Crystal & Space group & Method & Result \\
\hline
NiCo$_{2}$IrSe$_{8}$ & P2/m, No. 10 & DFT (r2SCAN) & ρλ product along the least favorable axis 70.5 ×10⁻¹⁶ Ω m²; transport spin polarisation 66 % \\
La$_{3}$Cu$_{4}$As$_{4}$O$_{2}$ & I4/mmm, No. 139 & DFT (r2SCAN) & ρλ product along the least favorable axis 468 ×10⁻¹⁶ Ω m² \\
CuAu$_{2}$Zn & P4/mmm, No. 123 & DFT (r2SCAN) & ρλ product along the least favorable axis 10.2 ×10⁻¹⁶ Ω m² \\
TmNiC$_{2}$ & Amm2, No. 38 & DFT (r2SCAN) & ρλ product along the least favorable axis 65.3 ×10⁻¹⁶ Ω m² \\
alpha-scandium & - & DFT (r2SCAN) & ρλ product along the least favorable axis 21.9 ×10⁻¹⁶ Ω m²; transport spin polarisation 4 % \\
Ni$_{2}$FeTe$_{3}$ & P2$_{1}$/m, No. 11 & r2SCAN+rVV10 & ρλ product along the least favorable axis 50.9 ×10⁻¹⁶ Ω m²; transport spin polarisation 54 % \\
La$_{2}$Zn$_{7}$Sn & P$\bar{4}$m2, No. 115 & DFT (r2SCAN) & ρλ product along the least favorable axis 25.4 ×10⁻¹⁶ Ω m² \\
ZrAgAu$_{6}$ & C2/m, No. 12 & DFT (r2SCAN) & ρλ product along the least favorable axis 18.8 ×10⁻¹⁶ Ω m² \\